DFT results

| crystal | symmetry | case | theory | remark | workfunction [eV] |
|---|---|---|---|---|---|
| Sc2FeIn | P4/mmm | (110) surface, 6.7 Å film | LDA | - | 3.60 |
| Co2Ge | - | (100)-oriented film, roughly 7 angstroms thick | HSE06 | doubtful: the run may have ended in a false, metastable or unconverged electronic or spin state | 4.48 |
| (11-20)-oriented In2LaMgPd4 surface | R-3m, No. 166 | 6.8 Å thick film | r2SCAN | - | 3.90 |
| (110)-oriented FeInZr2 surface | P4/mmm, No. 123 | 4.4 Å thick film | PBEsol | - | 3.99 |
| MgPt3O8 | R-3m | sheet, 1 layer | HSE06+D3(BJ) | doubtful | 8.08 |
| (110)-oriented RhSnZn surface | F-43m, No. 216 | 10.7 Å thick film | HISS | - | 4.46 |
| (100)-oriented Ge2LaNiRu surface | I-4m2, No. 119 | 10.2 Å thick film | HISS | - | 3.68 |
| (101)-oriented MgTi surface | P4/nmm, No. 129 | 8.2 Å thick film | r²SCAN+rVV10 | - | 3.66 |
| LiNi2Si | Fm-3m | (110) surface, 3.9 Å film | optB88-vdW | - | 3.75 |
| Ba2MgAu | R3m | (11-20) surface, 14.2 Å film | PBEsol | - | 2.78 |
| (100)-oriented Ni6PtZn2 surface | C2/m, No. 12 | 15.1 Å thick film | HSE06 | doubtful | 4.14 |
| Nb3WSe8 | - | neutral Se vacancy (site 3 of 4) in a sheet, 36-atom cell | HSE06 | - | 5.43 |
| (10-10)-oriented GaZr2 surface | P63/mmc, No. 194 | 12.5 Å thick film | LDA | - | 3.99 |
| Pd2Te | - | (001)-oriented film, ca. 12 Å thick, outermost palladium exchanged for platinum | r2SCAN | - | 4.87 |
| Fe2Pt2V | - | (001)-oriented film, film thickness ca. 8 Å, Miller indices {110} in the underlying tetragonal lattice, Ni substitution at the outermost Pt positions | vdW-DF-C09 | doubtful | 4.23 |
| (11-20)-oriented InLaPdPt surface | P-6m2, No. 187 | 4.6 Å thick film | HSE06 | - | 3.41 |
| (100)-oriented As2BaIr surface | Cmcm, No. 63 | 11.5 Å thick film | HSE06 | - | 3.38 |
| Sr2MgAu | P4/mmm | (110) surface, 13.4 Å film | TASK | - | 1.91 |
| (010)-oriented CGa2La2Ru2 surface | C2/m, No. 12 | 10.6 Å thick film | HSE06 | - | 3.48 |
| Mo2IrCo | P4/mmm | (110) surface, 5.7 Å film | HSE06 | - | 4.46 |
| (10-10)-oriented Al3CoSc2 surface | P63/mmc, No. 194 | 4.5 Å thick film | r2SCAN | - | 3.54 |
| (100)-oriented CuHfPd2 surface | I4/mmm, No. 139 | 7.9 Å thick film | PBEsol | - | 4.36 |
| Ba5Ca | - | (10-10)-oriented film, ~13 Å slab cut parallel to {11-20} of the hexagonal parent structure, with Mg occupying the outermost Ba sites | PBEsol | - | 3.11 |
| (100)-oriented AgAu2In2 surface | Pmmn, No. 59 | 9.2 Å thick film | PBEsol | - | 4.60 |
| (110)-oriented AlCo5Ga4 surface | P4/mmm, No. 123 | 4.0 Å thick film | r2SCAN | doubtful | 4.59 |
| (101)-oriented AuZr surface | P4/nmm, No. 129 | 12.2 Å thick film | HSE06 | - | 4.48 |
| (10-10)-oriented D019 Ir3W surface | - | 4.8 Å thick film | PBEsol | - | 5.07 |
| Pt4S3Se5 | - | Sb_{Pt} (site 3 of 4) in a sheet, 1 in every 12 substituted | rev-vdW-DF2 | doubtful | 4.54 |
| I6Na2Tc | R-3, No. 148 | isolated sheet, 3-layer | rVV10 | - | 5.90 |
| (010)-oriented Bi2La3Te surface | Immm, No. 71 | 9.8 Å thick film | PBEsol | - | 3.26 |
| CaIrGaAl | R3m | (11-20) surface, 4.3 Å film | LDA | - | 3.27 |
| (100)-oriented PtTa4 surface | I4/m, No. 87 | 10.6 Å thick film | PBEsol | - | 3.90 |